DFT-r2SCAN gives F6 Ge1 K2 Zn1 [R-3, rhombohedral] a m_e* (DOS) of 0.85 m0, an effective density of states for electrons at T = 300 K of 2e+19 cm^-3, a spacing of the two lowest CBs of 1.59 eV, an effective hole mass of 1.1 m0, a valence-band density-of-states effective mass of 3.4 m0 and an effective density of states for holes at T = 300 K of 1.6e+20 cm^-3.